Computed values

alpha-Al2O3 in R-3c, substitutional Ta impurity at the Al site, charge q = 0, 2S = 2 by GGA-PBEsol (remark: sensitive to a small gap between the defect's levels) → smallest eigenvalue of the on-site force-constant matrix of Ta 27.0 eV/Å², intermediate principal value of the onsite force-constant tensor Φ_ii of the tantalum atom 31.9 eV/Å², maximum principal value of the onsite force-constant tensor Φ_ii of the tantalum atom 34.0 eV/Å²